According to r2SCAN+rVV10, C16H11NOS2 in P-1 has a N 2p electron count per atom (filled states) of 3.5, a N 2p-band center vs. VBM (occupied states) of -3.31 eV, a S 3p electron count per atom (filled states) of 3.7 and a S 3p-band center vs. VBM (occupied states) of -3.06 eV.
According to r2SCAN, HfNi₉Ga₂ in P4/mmm has a Ga 4p electron count per atom (filled states) of 2.5 and a Ga 4p-band center vs. EF (occupied states) of -4.33 eV.
At the r2SCAN+rVV10 level, BaAs₂Te₄ in Fdd2 shows a Ba 5p electron count per atom (filled states) of 6.0, a Ba 5p-band center vs. VBM (occupied states) of -13.41 eV, an As 4s electron count per atom (filled states) of 1.8, an As 4s-band center vs. VBM (occupied states) of -11.03 eV, an As 4p electron count per atom (filled states) of 3.2 and an As 4p-band center vs. VBM (occupied states) of -3.73 eV.
At the r2SCAN+U level, Li₄NiGeO₆ in C2 shows an O 2p electron count per atom (filled states) of 5.1 and an O 2p-band center vs. VBM (occupied states) of -2.29 eV.
According to r2SCAN, SrPd₃In₃ in P6₃/m has a Pd 4d electron count per atom (filled states) of 9.5, a Pd 4d-band center vs. EF (occupied states) of -3.07 eV, an In 5s electron count per atom (filled states) of 1.3, an In 5s-band center vs. EF (occupied states) of -5.61 eV, an In 5p electron count per atom (filled states) of 2.0 and an In 5p-band center vs. EF (occupied states) of -2.79 eV.
According to r2SCAN+rVV10, Y₅SnTe₄ in I4/m has an Y 4d electron count per atom (filled states) of 2.2, an Y 4d-band center vs. EF (occupied states) of -3.26 eV, a Sn 5s electron count per atom (filled states) of 1.3, a Sn 5s-band center vs. EF (occupied states) of -7.87 eV, a Sn 5p electron count per atom (filled states) of 3.3 and a Sn 5p-band center vs. EF (occupied states) of -2.15 eV.
According to r2SCAN, TiNbIn₂ in P4/mmm has an In 5p electron count per atom (filled states) of 2.3 and an In 5p-band center vs. EF (occupied states) of -3.41 eV.
At the r2SCAN level, Zr₂Rh₅In in Pbam shows a Zr 4d electron count per atom (filled states) of 2.9, a Zr 4d-band center vs. EF (occupied states) of -2.89 eV, a Rh 4d electron count per atom (filled states) of 8.3, a Rh 4d-band center vs. EF (occupied states) of -2.47 eV, an In 5s electron count per atom (filled states) of 1.1 and an In 5s-band center vs. EF (occupied states) of -6.62 eV.